First-principles data

HISS run on Ag2GeS2Te in Cmc21, #36 finished: lowest ω_opt(Γ) (< 0 if imaginary) = 32.22 1/cm
MACE-MPA-0 (machine-learned potential) run on Sb3Al3N2As4 in P3m1 finished: ΔEf = 0.0 eV per atom
r2SCAN+rVV10+SOC run on LaRu2SiGeN in I4mm, #107 (remark: doubtful: the cell and its end members may not have kept one structure) finished: alloy formation enthalpy from the I4/mmm parent compounds LaRu2Si2N and LaRu2Ge2N = -0.580 meV/atom
DFT (r2SCAN) run on SrB2PtO6 in R-3, #148, at 4 GPa finished: a = 4.836 Å, lattice constant c = 16.56 Å, ρ_calc = 5.946 g/cc, average nearest-neighbor distance ⟨dNN⟩ = 1.544 Å, shortest Sr nearest-neighbour distance = 2.471 Å, largest Sr–ligand distance in the first coordination shell = 2.471 Å
DFT (r2SCAN) run on Ag7P in Fm-3m, #225 (remark: doubtful) finished: electronic DOS in a window of about ±0.2 eV centered on the Fermi energy = 0.275 states/eV per atom
MACE-MPA-0 (machine-learned potential) run on K2HfNbO6 in Fm-3m, #225 finished: ΔEf = -2.7 eV per atom
AM05 run on CdZn4Te5 in P3m1 finished: computed band gap = 0.8 eV
DFT-PBEsol run on Ti2Pd2GeSi in R3m, #160, +1.2% biaxial strain in the (0001) plane (remark: doubtful) finished: εs = 26